At the PBEsol level, Cu<sub>2</sub>CdSnO<sub>4</sub> (#164) (at 15 GPa) shows a ΔV/V<sub>0</sub> of -11.51 %.

According to LDA, PbSi7C8 (P3m1) (at 16 GPa) has a ΔV/V<sub>0</sub> of -6.589 %.

At the PBEsol level, ScInAl<sub>2</sub>O<sub>6</sub> (#164) (at 6 GPa) shows a ΔV/V<sub>0</sub> of -2.765 %.

At the PBE level, InGaNAs (R3m) (at 4 GPa) shows a ΔV/V<sub>0</sub> of -4.392 %.

At the PBEsol level, YInAlN<sub>3</sub> (#107) (at 7.5 GPa) shows a ΔV/V<sub>0</sub> of -3.829 %.

According to PBEsol, Na<sub>2</sub>CuCl<sub>3</sub> (#164) (at 6 GPa) has a ΔV/V<sub>0</sub> of -11.16 %.

According to PBEsol, SrBaPb<sub>2</sub>S<sub>6</sub> (#121) (at 1 GPa) has a ΔV/V<sub>0</sub> of -2.209 %.

According to PBEsol, Tl3AsS3 (R3m) (at 1 GPa) has a ΔV/V<sub>0</sub> of -3.578 %.

At the r²SCAN level, NbMoN<sub>2</sub> (#187) (at 7.5 GPa) shows a ΔV/V<sub>0</sub> of -2.124 %.

At the PBEsol level, NaNbO<sub>2</sub>S (#123) (at 15 GPa) shows a ΔV/V<sub>0</sub> of -8.531 %.

According to PBEsol, Zr<sub>5</sub>CN<sub>4</sub> (#166) (at 6 GPa) has a ΔV/V<sub>0</sub> of -2.170 %.

At the PBEsol level, MnRuAs (#189) (at 4.5 GPa) shows a ΔV/V<sub>0</sub> of -2.261 %.

According to PBE+D3(BJ), GaAl<sub>2</sub>BN<sub>4</sub> (#187) (at 3 GPa) has a ΔV/V<sub>0</sub> of -7.267 %.

At the PBE level, Ta<sub>2</sub>Nb<sub>3</sub>N<sub>5</sub> (#166) (at 20 GPa) shows a ΔV/V<sub>0</sub> of -5.484 %.

According to PBE, Pb2HfTiO6 (P4/mmm) (at 10 GPa) has a ΔV/V<sub>0</sub> of -5.224 %.

According to PBEsol, LaPdCu<sub>4</sub> (#160) (at 3 GPa) has a ΔV/V<sub>0</sub> of -2.468 %.

At the PBE level, Cu<sub>2</sub>SSe (#156) (at 20 GPa) shows a ΔV/V<sub>0</sub> of -16.54 %.

At the PBEsol level, In<sub>2</sub>AlGaAs<sub>4</sub> (#156) (at 1.5 GPa) shows a ΔV/V<sub>0</sub> of -2.322 %.

At the r2SCAN+rVV10 level, V<sub>2</sub>OTeI<sub>2</sub> (#99) (at 4 GPa) shows a ΔV/V<sub>0</sub> of -8.121 %.

At the PBEsol level, HgAlO<sub>2</sub> (#166) (at 2 GPa) shows a ΔV/V<sub>0</sub> of -1.451 %.

According to PBEsol, InBN<sub>2</sub> (#160) (at 2.5 GPa) has a ΔV/V<sub>0</sub> of -1.388 %.

At the PBE+D3(BJ) level, 2H-NbS<sub>2</sub> (at 8 GPa) shows a ΔV/V<sub>0</sub> of -10.15 %.

According to PBEsol, Al<sub>2</sub>PAs (#160) (at 6 GPa) has a ΔV/V<sub>0</sub> of -6.387 %.

According to PBE, InGaAlN<sub>3</sub> (#156) (at 6 GPa) has a ΔV/V<sub>0</sub> of -3.509 %.